r²SCAN predicts that CuTiNS in R-3m, #166 has a mean atomic volume of 12.8 Å³ per atom.
PET-OMat-S (machine-learned potential) predicts that AcLaTl2Te3Se in P1, #1 has a mean atomic volume of 38.5 Å³ per atom.